Crystal	Space group	Functional	Formation energy [eV per atom]
Hg3Tl2S4	C2/c	PBE+D3	-0.24
spinel cadmium chromium sulfide	Fd-3m	PBE	-0.72